Computed values

Within r²SCAN, HfZn2Ga [P4/mmm] is found to have an enthalpy of formation of -0.38 eV per atom.
Within r²SCAN, SnGeSi [Pmm2] (+0.75% uniaxial deformation along [001]) is found to have a mean atomic volume of 25.6 Å³/atom.